Simulation summary

Calculations on Be2CoO3 [Cmc21] with PBE0 yield an electronic band gap at the PBE0 level of 5.81 eV. Calculations on RbBaPS4 [Pnma] with PBE0 yield an electronic band gap at the PBE0 level of 3.98 eV.